With r2SCAN + T-matrix and Boltzmann transport, we obtain for the Bi(Mg) defect in B1 MgO (q = +1, n_def = 1 × 10²⁰ cm⁻³, no scattering by free carriers) (remark: this method missed its lab check on dopants that give free carriers) a lattice thermal conductivity κL at 300 K in the mass-only approximation for defect scattering of 41.3 W m-1 K-1.
With scalar-relativistic r2SCAN, we obtain for an isolated neutral F–Rb atom pair (lowest-energy state found, μ > 0 for Rb(δ+) polarity) a μ(R = 1 Å) of 0.19 D, a μ(R = 1.1 Å) of -0.05 D, a μ(R = 1.2 Å) of -0.25 D, a μ(R = 1.3 Å) of -0.19 D, a μ(R = 1.4 Å) of 0.44 D and a μ(R = 1.5 Å) of 1.48 D.
Calculations on HBr on bare La2O3(0001) in its hexagonal polymorph (coverage 0.83 per nm², reacted: split into Br (on La) and H (on O), 1 Br-H bond opened) with r2SCAN+rVV10 (remark: not checked against measurements; other products may be lower) yield a reactive adsorption energy E_ads vs. gas-phase adsorbate (more negative = stronger binding) of -2.11 eV.
With r2SCAN meta-GGA, we obtain for an O atom (bonded to 1 Ga and 3 Zn; to 4 Zn without the defect; 3.63 Å from the defect) at an O vacancy holding one H (charge +1; as H on metal; the missing O was bonded to 1 Ga and 3 Zn; nearest metals Zn at 1.7 Å, Zn at 1.8 Å, Zn at 2.6 Å, Ga at 3.2 Å and Ga at 3.2 Å) in non-crystalline Ga-Zn oxide of metal composition Ga:Zn = 1:1 (remark: such values missed their lab check; a learned potential made the glass; includes a lasting rearrangement of the glass) a ¹⁷O quadrupolar coupling constant C_Q of 1.16 MHz and an EFG asymmetry parameter η of 0.83.
With ωB97M-V//ωB97X-D3(BJ), we obtain for the gas-phase dissociative ionization e⁻ + Bi(OH)3 → Bi(OH)2⁺ + OH + 2 e⁻ (remark: not checked against measurements) a reaction threshold energy from thermochemistry at 0 K of 10.88 eV.
Calculations on the gas-phase reaction GaCl3(AsH3) → GaCl3 + AsH3 with CCSD(T)//PBE0-D3(BJ) yield a bond dissociation enthalpy, ΔH_298 of 49.6 kJ mol⁻¹.
Calculations on (La, Al) co-substituted perovskite SrTiO3 (3 La on Sr sites and 3 Al on Ti sites per 8 formula units) (stress-free P1 structure, one SQS configuration, axes of the pseudocubic cell with a ≤ b ≤ c) with r2SCAN+rVV10 (remark: not checked against measurements) yield a unit-cell dimension a of 3.840 angstrom, a b of 3.840 angstrom, a lattice constant c of 3.877 angstrom, a volume per f.u. of 57.18 Å3 and an avg. ∠M–X–M (X = anion linking MX₆ octahedra) of 171.0 degrees.
With PBEsol + Landauer transport, we obtain for Cl at the Σ13 (431)[-111] symmetric tilt grain boundary in fcc Cu (substituting for Cu, 1.02 solute atoms per nm²) (remark: the same calculation in r2SCAN missed its lab check on pure metals' clean boundaries; may not be converged) an excess specific resistance relative to the clean boundary of 0.144 fΩ m², an ASR (area-specific resistance) of 0.285 fΩ m², an electron reflection coefficient R (mean) of 24.8 % and a Landauer conductance divided by cross-sectional area of 0.8710 ×10¹⁵ S/m².
Calculations on the gas-phase reaction BiH2(NMe2) → BiH2 + NMe2 with a collision-limit estimate on ωB97M-V//PBE0-D3(BJ) (remark: not checked against measurements) yield a log10 of the upper-bound first-order rate constant (s⁻¹) in the high-pressure limit at 200 °C of 0.9, a log10 of the upper-bound first-order rate constant (s⁻¹) in the high-pressure limit at 300 °C of 3.9 and a log10 of the upper-bound first-order rate constant (s⁻¹) in the high-pressure limit at 400 °C of 5.9.
With harmonic transition-state theory on rev-vdW-DF2, we obtain for the reaction cyclo[CCHCHCHCH]* → cyclo[CCCHCHCH]* + H* on Al-terminated γ-TiAl(110) (remark: this method missed its lab check on barriers) a 200 °C forward rate constant, log10(k/s⁻¹) of 13.0, a 300 °C forward rate constant, log10(k/s⁻¹) of 13.1, a 400 °C forward rate constant, log10(k/s⁻¹) of 13.1 and a common logarithm of the rate constant of the back reaction in s⁻¹ per site, at 300 °C and unit coverages of 2.4.
Calculations on the gas-phase dissociative electron attachment e⁻ + Mo(vinyl)F5 → Mo(vinyl)F4 + F⁻ with r2SCAN-D4//ωB97X-D3(BJ) (remark: not checked against measurements) yield a reaction threshold energy from thermochemistry at 0 K of 0.25 eV.
Calculations on an isolated neutral Mn–Hf atom pair (lowest electronic state identified) with scalar-relativistic r2SCAN yield an ε_HOMO(R = 0.3 Å) of -5.58 eV, an ε_HOMO(R = 0.35 Å) of -5.70 eV, an ε_HOMO(R = 0.4 Å) of -5.19 eV, an ε_HOMO(R = 0.45 Å) of -3.51 eV, an ε_HOMO(R = 0.5 Å) of -3.68 eV and an ε_HOMO(R = 0.6 Å) of -2.97 eV.
With r2SCAN meta-GGA, we obtain for an O vacancy near the interface of Al2O3 on GaN(0001) (2.9 Å into the amorphous Al2O3 from interface 2, the N face, (000-1), of GaN against Al2O3, at a site bonded to 3 Al) (remark: one site in one model; includes a wider rearrangement of the stack; a lower structure may be missing; the same calculation in HSE06 missed its lab check) a +2/0 CTL relative to the GaN VBM of 1.07 eV.
Calculations on SiCl3OCH(CH2N(CH3)2)(CH3) on a δ-Ni2Si(100) surface with an outermost Ni layer (Miller indices for b < a < c) with rev-vdW-DF2 yield a maximum Si–Cl bond distance in the adsorbate of 2.09 angstrom.
Calculations on an O vacancy with added 2 H near the interface of amorphous HfO2 on amorphous InGa3Zn2O8 (5.8 Å into the amorphous HfO2 from interface 1) with HSE06 hybrid DFT (remark: one site in one model; shallow levels aren't counted; the passivant doesn't stay bonded at the defect) yield a charge state stable throughout the band gap of amorphous InGa3Zn2O8 of 4 e.
With ωB97M-V//r2SCAN+rVV10, we obtain for the etch step *TiF2 + HF(g) → *TiF2-F + H (on 1 O) (HF splitting its H-F bond; once the site has reacted with 2 HF) on clean TiO2-terminated (001) surface of tetragonal SrTiO3 (in-plane supercell area: 1.21 nm2) (remark: not checked against measurements; a barrierless path may exist; a lower path may exist; the reference surface relaxed to a lower form) an ETS − E_intermediate of 0.30 eV and a transition-state energy vs. reactants at infinite separation of -0.34 eV.
Calculations on the H(i) defect in zinc-blende GaP (charge 0, spin 1/2, about C3v symmetry, nucleus: P with 1 H at 1.50 Å and 4 Ga at 2.38 to 2.63 Å, 2.63 Å from the atom with the most spin) with PBEsol on HSE06 geometries (remark: this charge is never the stable one) yield a spin density integrated over the atom's Voronoi cell of 0.090 electrons.
Calculations on gaseous MgBr(OH) (name: bromo(hydroxo)magnesium) with ωB97M-V//ωB97X-D3(BJ) yield a Br 4p character of the orbital vacated on vertical ionization of 86 %, an O 2p character of the orbital vacated on vertical ionization of 13 % and an RMS radius of the vertically ionized orbital of 1.8 angstrom.
With r2SCAN+rVV10, we obtain for an N atom (in C6H18N3Zr; bonded to 2 C and Zr) of reacted Zr(NMe2)4 (split into C6H18N3Zr (on O and Zr) and C2H6N (on Zr)) on bare, unpassivated (-111) surface of the monoclinic polymorph of ZrO2 (surface coverage 0.75 nm⁻²) (remark: other products may be lower) a bond length d(N-C) of 1.45 angstrom, a bond length d(N-Zr) of 2.06 angstrom and a height relative to the topmost heavy atom of the surface before adsorption of 3.0 angstrom.
With DD-RSH-CAM, we obtain for the H(Se) defect in GeAsSe (#52) a nearest-neighbour H–Ge distance, charge state +1 of 1.53 angstrom, a hydrogen displacement from the lattice site in the +1 charge state of 0.85 angstrom, a nearest-neighbour H–Ge distance, charge state 0 of 1.61 angstrom, a hydrogen displacement from the lattice site in the 0 charge state of 0.85 angstrom, a nearest-neighbour H–Ge distance, charge state -1 of 1.55 angstrom and a hydrogen displacement from the lattice site in the -1 charge state of 0.90 angstrom.
Calculations on a neutral Sn atom on Si's site in clean 2×1 two-atomic-layer Ge film on Si(001) (2.36 nm² simulation cell) with r2SCAN+rVV10 (remark: includes a rearrangement of the surface) yield a mean length of the Sn atom's bonds to the host (in the third atomic layer (under a dimer row)) of 2.78 Å.
Calculations on the gas-phase reaction Ga(NH2) → Ga + NH2 with PBE0-D3(BJ) yield a d_reactant(Ga-N), leaving ligand of 1.865 angstrom, a total Mayer-Wiberg bond order to the leaving ligand of 1.10, a relaxed force constant of the dissociating bond of 282 N/m, a net Bader charge on the leaving group in the reactant of -0.61 e and a bond snapping energy (electronic, unrelaxed fragments) of 364 kJ mol⁻¹.
Calculations on substitutional Ru on W sites at the (112)[1-10] symmetric tilt grain boundary of C11b-WSi2 (0.82 nm² per solute atom) with r2SCAN meta-GGA (remark: not checked against measurements) yield a change in Griffith work of interfacial separation per solute atom (Rice-Wang, negative if embrittling), solute at the energetically preferred site on either fracture surface of -1.06 eV, a segregation-induced change in ideal work of fracture per unit area, solute at its most stable site on either fracture surface of -0.21 J/m^2 and a free-surface segregation energy ΔE_seg^FS in WSi2, relative to the solute on a substitutional bulk site, for the most stable site on either fracture surface (negative = segregation favored) of -1.53 eV.
Calculations on the metathesis reaction SiHCl3 + AlH3 → SiH2Cl2 + AlH2Cl in the gas phase with ωB97X-D3(BJ) yield an activation entropy ΔS‡ at 298 K and 1 bar for the singlet pathway from isolated reactants of -146.5 J/(mol K) and a ZPE contribution to ΔH‡ relative to the separated reactants on the singlet surface of 9.5 kJ mol⁻¹.
Calculations on the gas-phase dissociation ZnMe(nPr)⁺ → ZnMe + nPr⁺ (rearranged) with ωB97M-V//ωB97X-D3(BJ) (remark: not checked against measurements) yield a fragmentation energy at 0 K of 1.61 eV.
Calculations on subsurface H_i in PtSi(011) (Si termination) (axes b < a < c, 1.3 H atoms/nm², most stable site up to 2.37 Å deep) with rev-vdW-DF2 (remark: a host atom moved far off its site) yield a maximum host-atom displacement of 1.39 angstrom and a host-lattice strain energy of 0.63 eV.
Calculations on MeSO3H adsorbed on hydroxylated monoclinic HfO2(-111), with 2.3 terminal OH and 2.3 bridging OH per nm² (undissociated, 0.76 molecules/nm²) with r2SCAN+rVV10 (remark: at best metastable, as a reacted form is lower in r2SCAN+rVV10) yield a distortion energy of the surface on adsorption of 0.37 eV, an adsorbate distortion energy of 0.16 eV, an E_int between the deformed adsorbate and surface of -2.11 eV and a non-local van der Waals contribution to the adsorption energy of -0.40 eV.
With RPBE//r2SCAN+rVV10, we obtain for the reaction Zn(OCH3)* + F* + CH3OH(g) → Zn(OCH3)2* + HF(g) at a top Zn atom (originally bonded to 5 F) on ZnF2(110) (1.65 nm² cell) (remark: not checked against measurements) a ΔE_uptake of the ligand of 0.48 eV.
Calculations on the decomposition of CH3CH2C* into CH3CHC* and H* over Ni/Si-terminated NiSi(010) (lattice constants ordered b < a < c) with RPBE//rev-vdW-DF2 yield a barrier height from the adsorbed reactant to the transition state of 0.75 eV.
With rev-vdW-DF2, we obtain for AlH3(N(CH3)3) on the Al/Ni termination of NiAl(110) a shortest Al–Ni bond length between adsorbate and surface of 2.43 angstrom, a shortest adsorbate-surface Al-Al bond length of 2.85 angstrom, a shortest H–Ni bond length between adsorbate and surface of 1.56 angstrom, a d(Al–N) in the adsorbate of 2.10 angstrom, a maximum C–N bond distance in the adsorbate of 1.49 angstrom and a maximum Al–H bond distance in the adsorbate of 1.84 angstrom.
Calculations on vapor-phase SiF2 insertion into a bond of TiBr4 producing Ti(SiBrF2)Br3 with ωB97M-V//ωB97X-D3(BJ) (remark: this method missed its lab check on transition metals' reaction enthalpies) yield a 298 K reaction enthalpy of -62.0 kJ mol⁻¹, a ΔrG(100 °C, 1 bar) of -3.8 kJ mol⁻¹, a ΔrG(200 °C, 1 bar) of 12.9 kJ mol⁻¹, a ΔrG(300 °C, 1 bar) of 29.5 kJ mol⁻¹ and a ΔrG(400 °C, 1 bar) of 46.1 kJ mol⁻¹.
With rev-vdW-DF2//r2SCAN+rVV10, we obtain for the reaction H2(g) → H* + H* (dissociative adsorption) at the two atoms of one dimer (bare As and bare As) on bare c(4×4)β-reconstructed GaAs(001) surface (central member of a block of dimers, supercell area 1.28 nm²) (remark: not checked against measurements; other bonds change too) an overall reaction energy, from the separated reactants to the product of 1.22 eV.